Calculated properties

ZrPtSe4 [P-3m1] was studied in GFN1-xTB (tight binding) (remark: doubtful: it relaxed to a cell whose proportions differ from the given one's by over 8%), where its density of states N(E) averaged over approximately EF ± 0.4 eV equals 0.535 states/eV per atom.

Within PBEsol, the (110) ZnTi₂Si surface [Pmmm, orthorhombic] (slab thickness = 4.5 Å) is found to have a surface energy per unit area of 1.81 J/m^2.

Within LDA, a nanosheet of As₂Se₃ [P2₁/c, monoclinic] (3 layers thick) is found to have an electron band mass of 0.58 m0.

Within PBEsol, Si₂GeO₆ [C2, monoclinic] is found to have an electron band mass of 0.52 m0.

Titanium-site vanadium in ordered Hf₀.₅Ti₀.₅S₂ [P3m1, trigonal] (1 out of 4) was studied in PBE0, where its net spin magnetic moment per cell equals 1 μ_B and its maximum atom-resolved spin moment equals 1.352 μ_B.

Within PBEsol, the (112̄0) NaTlF₂ surface [R3̄m, rhombohedral] (slab thickness = 3.5 Å) is found to have a surface energy per unit area of 0.17 J/m^2.

Within PET-OMat-S (machine-learned potential), the (100) ThCr2Si2-type Pd₂BaAs₂ surface (slab thickness = 8.9 Å) is found to have a surface energy per unit area of 0.51 J/m^2.

the (100) Ag₂SrAs₂ surface [P4/nmm, tetragonal] (slab thickness = 11.0 Å) was studied in PBEsol, where its surface energy per unit area equals 0.78 J/m^2.

Within PET-OMat-S (machine-learned potential), Cd substituting for Ga in zinc-blende GaAs [F-43m] (1 in 16) is found to have a substitution energy of 0.79 eV.

Within PBEsol, ordered Cd₀.₂Zn₀.₈Se [Cm, monoclinic] is found to have a unit-cell parameter a of 7.000 angstrom, a lattice parameter b of 4.041 angstrom and a unit cell dimension c of 16.78 angstrom.

The point defect La(Ce) in ZrCe₂S₆ [P3̄m1, trigonal] (1 out of 8) was studied in r2SCAN, where its substitution energy equals 0.15 eV.

Within PBEsol, the (100) NiCoSi₄ surface [C2/m, monoclinic] (slab thickness = 6.2 Å) is found to have a work function φ of 5.06 eV.

Within PBE, the (112̄0) InScNBi surface [P3m1, trigonal] (slab thickness = 5.3 Å) (remark: doubtful: the cells may differ in a second way, such as a distortion that only some of them made, so their differences needn't come from the stated change) is found to have a work function φ of 3.37 eV.

Within PBE, the (100) Al₂CuNi surface [Imm2, orthorhombic] (slab thickness = 4.1 Å) (remark: doubtful: it includes the strain energy of another functional's geometry) is found to have a surface energy per unit area of 1.55 J/m^2.

Within LDA+U, the (100) surface of CuV2O6 [P-1] (13.8 Å film) is found to have a total magnetic moment per atom of 0.11 μB per atom.

the (112̄0) Al₆Ag surface [R3̄, rhombohedral] (slab thickness = 7.5 Å) was studied in LDA, where its density of states N(E) averaged over approximately EF ± 0.2 eV equals 0.366 states/eV per atom.